Computed values

With r²SCAN+rVV10, we obtain for the (110) MnIr₂Al₃ surface [P4/mmm] (thickness t = 8.3 Å) a density of states within about 0.2 eV of the Fermi energy of 0.456 states/eV per atom, a spin polarization ratio near the Fermi energy of -16.03 % and a maximum spin magnetic moment on a single atom of 4.115 Bohr magnetons.
With HSE, we obtain for the (100) SrZn₂GeSi surface [I4mm] (thickness t = 6.5 Å) (remark: doubtful) a density of states within about 0.2 eV of the Fermi energy of 0.364 states/eV per atom.
With HISS, we obtain for the (110) La₂RhPdGe₄ surface [Amm2] (thickness t = 6.2 Å) a density of states within about 0.2 eV of the Fermi energy of 0.320 states/eV per atom.
With GGA-PBEsol, we obtain for WC-type RuB a density of states within about 0.2 eV of the Fermi energy of 0.269 states/eV per atom and an average band velocity magnitude at E_F of 6.717 10⁵ m/s.
Calculations on a thin (100)-oriented layer of Fe₂Co₃Ni₂ (ca. 8 Å thick, in the ordered crystal's own setting, outermost Fe sites occupied by Ru) with HSE yield a density of states within about 0.2 eV of the Fermi energy of 0.284 states/eV per atom, a spin polarization ratio near the Fermi energy of -34.13 % and a maximum spin magnetic moment on a single atom of 3.224 Bohr magnetons.
Calculations on a thin (100)-oriented layer of BaAg₂GaGe (ca. 9 Å thick, in the ordered crystal's own setting, outermost Ag sites occupied by Cu) with r²SCAN yield a density of states within about 0.2 eV of the Fermi energy of 0.432 states/eV per atom.
With GGA-PBEsol, we obtain for the (0001) NiCu₂ surface [P3̄m1] (thickness t = 12.2 Å) a density of states within about 0.2 eV of the Fermi energy of 0.611 states/eV per atom.
Calculations on the (001) Ca₂W₂N₅ surface [C2/m] (thickness t = 5.7 Å) with optB88-vdW yield a density of states within about 0.2 eV of the Fermi energy of 0.343 states/eV per atom.
Calculations on a thin (112̄0)-oriented layer of PtNiO₂ (ca. 7 Å thick, in the ordered crystal's own setting, outermost Ni sites occupied by Cr) with HSE yield a density of states within about 0.2 eV of the Fermi energy of 0.191 states/eV per atom and a spin polarization ratio near the Fermi energy of 79.40 %.
Calculations on the (100) Pd₅Ag₇ surface [C2/m] (thickness t = 19.3 Å) with WC yield a density of states within about 0.2 eV of the Fermi energy of 0.393 states/eV per atom.
With HSE, we obtain for the (101̄0) TaCrN surface [P31m] (thickness t = 8.7 Å) a density of states within about 0.2 eV of the Fermi energy of 0.230 states/eV per atom, a spin polarization ratio near the Fermi energy of 31.30 % and a maximum spin magnetic moment on a single atom of 2.789 Bohr magnetons.
Calculations on a two-dimensional crystal of Mo₃VSe₇Te [Cm] (1-layer) with HSEsol yield a density of states within about 0.2 eV of the Fermi energy of 0.413 states/eV per atom.
Calculations on the (101̄0) YNi₂CuGa₄ surface [R3̄m] (thickness t = 3.5 Å) with N12 yield a density of states within about 0.2 eV of the Fermi energy of 0.692 states/eV per atom.
With DFT-LDA, we obtain for the (101̄0) Sc₄PdNi₃ surface [R3̄m] (thickness t = 3.9 Å) a density of states within about 0.2 eV of the Fermi energy of 0.726 states/eV per atom.
With r²SCAN+rVV10, we obtain for the (001) B19′ NiTi surface (thickness t = 4.6 Å) a density of states within about 0.2 eV of the Fermi energy of 0.726 states/eV per atom.
With vdW-DF-cx, we obtain for a thin (100)-oriented layer of La₂Rh₂Pd (roughly 9 angstroms thick, using the ordered phase's crystallographic axes) a density of states within about 0.2 eV of the Fermi energy of 0.660 states/eV per atom.
Calculations on the (110) MgZr₂Ti surface [P4/mmm] (thickness t = 6.4 Å) with r²SCAN yield a density of states within about 0.2 eV of the Fermi energy of 1.456 states/eV per atom.
Calculations on MnCuGa [P-62m] with GGA-PBEsol yield a density of states within about 0.2 eV of the Fermi energy of 0.555 states/eV per atom, a spin polarization ratio near the Fermi energy of -37.80 %, a shear modulus (VRH average) of 70.03 GPa, a Hill Young's modulus E_H of 179.0 GPa, a C11 of 238.3 GPa and a C12 of 93.54 GPa.
With MS-PBEl, we obtain for the (110) HfTe₂Cl₂ surface [C2/m] (thickness t = 10.7 Å) (remark: doubtful) a density of states within about 0.2 eV of the Fermi energy of 0.300 states/eV per atom.
Calculations on the (112̄0) BaSrCuGe surface [R3m] (thickness t = 4.3 Å) with DFT-LDA yield a density of states within about 0.2 eV of the Fermi energy of 0.708 states/eV per atom.
Calculations on a two-dimensional crystal of SbSe₂ [P3̄m1] (2 layers thick) with DFT-LDA yield a density of states within about 0.2 eV of the Fermi energy of 0.551 states/eV per atom.
Calculations on the (101) surface of LaNi4Si2 [I4/mcm] (10.3 Å film) with r²SCAN+rVV10 yield a density of states within about 0.2 eV of the Fermi energy of 0.673 states/eV per atom.
Calculations on BaScZn₂ [P4/mmm] with EV93 yield a density of states within about 0.2 eV of the Fermi energy of 0.695 states/eV per atom and an average band velocity magnitude at E_F of 4.351 10⁵ m/s.
Calculations on the (112̄0) Mg₃Ga surface [P6̄m2] (thickness t = 6.4 Å) with GGA-PBEsol yield a density of states within about 0.2 eV of the Fermi energy of 0.386 states/eV per atom.